{"formula": "a-SiO2 surface, OH coverage 4.1 nm⁻²", "case": "reaction O-SiH2(NEt2)* → O-SiH2(NHEt)* + CH2=CH2 (alkene elimination; following O-H* + SiH2(NEt2)2 → O-SiH2(NEt2)* + HNEt2; the grafted Si is bonded to one O of the surface), lateral cell area of 1.45 nm²", "xc": "rev-vdW-DF2//r2SCAN+rVV10", "remark": "not checked against measurements; one patch of a glass that a learned potential made", "Ea [eV]": 1.82, "barrier for the back reaction of the adsorbed products [eV]": 0.89}
{"formula": "Si(110), with one H on each top Si atom", "case": "etch step (*Si)SiF3 + HF(g) → *SiH + SiF4(g) (HF breaking the last Si-Si back bond; once the site has reacted with 2 HF), 1.25 nm² cell", "xc": "HSE06-D3(BJ)//r2SCAN+rVV10 with a CCSD(T) cluster correction", "remark": "r2SCAN+rVV10 missed its lab check on barriers", "ΔE‡ relative to the adsorbed reactants [eV]": 1.91, "E(TS) − E(separated reactants) [eV]": 1.74}
{"formula": "Si0.5Ge0.5(100)-(2×1), with one H on each dimer atom", "case": "etch step (*Ge)(*GeH)(*Si)SiH + HF(g) + H2O(g) → (*Ge)(*GeH)(*Si)SiF + H2(g) + H2O(g) (HF replacing H, with H2O as the proton's relay), at a site where one Si atom starts bonded to H at 1.49, Si at 2.36, Ge at 2.40, Ge at 2.45 Å, 1.22 nm² cell", "xc": "r2SCAN+rVV10", "remark": "this method missed its lab check on barriers; one random arrangement of the alloy", "intrinsic barrier from the adsorbed state [eV]": 1.01, "energy of the transition state relative to the isolated reactants [eV]": 0.20, "ETS − E_products(ads) [eV]": 1.63, "overall barrier including desorption (largest rise from any state to a later one) [eV]": 1.01}